Task: estimate the DFT (LDA) result for Ga$_3$In$_9$SSe$_9$Te$_2$ [P31m, #157] (remark: doubtful: it includes the strain energy of another functional's geometry).
Answer: energy of mixing from In3GaSe3S and In3GaSe3Te in the P3m1 structure -4.596 meV/atom